Simulation summary

When Cd on Zn's site in wurtzite ZnO in P63mc (neutral) is calculated with r²SCAN, the Cd off-centering distance d$_{off}$ is 0.00 Å.